* bare TiN(100) surface, reaction MoO2Cl2 → MoO2Cl2* (between the inhibitors) at a full inhibitor layer of butyltrihydroxysilane (bound by Si(nBu)(OH)3 → SiC4H11O3* + ½ H2; 5.6 per nm²), less one molecule per cell,, 1.78 nm² periodic slab, gas held at 10 Pa: transition-state theory on optB88-vdW//r²SCAN+rVV10 (remark: not checked against measurements; from a constrained structure, not a true saddle; the product can fall back, so it assumes a further step that takes 1 s; the top may be a constrained point on the way into the layer; with estimated vibrations) common logarithm of the net per-site reaction rate in s⁻¹ at 250 °C, competition from other reactions ignored -1.8, common logarithm of the net per-site reaction rate in s⁻¹ at 400 °C, competition from other reactions ignored -4.6, common logarithm of the net per-site reaction rate in s⁻¹ at 550 °C, competition from other reactions ignored -6.3
* amorphous SiO<sub>2</sub> with 4.1 OH/nm², reaction O-[C3H9Si]* + RuCp2 → O-Ru(C5H5)* + [C3H9Si]C5H5 (RuCp2 = bis(cyclopentadienyl)ruthenium) at a full inhibitor layer of (dimethylamino)trimethylsilane (bound by SiMe3(NMe2) + H* → SiC3H9* + C2H7N; 2.8 per nm²), 1.45 nm² periodic slab, gas held at 10 Pa: transition-state theory on rev-vdW-DF2//r²SCAN+rVV10 (remark: not checked against measurements; a higher saddle may lie on the way; one patch of a glass that a learned potential made; the slab has a lower form; with estimated vibrations) common logarithm of the net per-site reaction rate in s⁻¹ at 150 °C, competition from other reactions ignored -44.4, common logarithm of the net per-site reaction rate in s⁻¹ at 250 °C, competition from other reactions ignored -36.1, common logarithm of the net per-site reaction rate in s⁻¹ at 350 °C, competition from other reactions ignored -30.4